First-principles data

HISS gives the (010) surface of SnGe5 in P21/m (8.2 Å film, hydrogen-capped) a calculated minimum direct band gap of 1.956 eV.
BEEF-vdW predicts that ordered Cd₀.₄Hg₀.₆Te(100) in Imm2, No. 44 (film thickness 4.6 Å) has a calculated minimum direct band gap of 1.460 eV.
HSEsol predicts that a sheet of CaGe2As2 in R-3m (3 layers) (remark: doubtful: the gap is so narrow that the bands may be crossed or inverted) has a calculated minimum direct band gap of 0.263 eV.
PBEsol+D3(BJ) gives Mg₂GeSiN₄(110) in Pmn2₁, No. 31 (film thickness 8.4 Å) a calculated minimum direct band gap of 2.026 eV.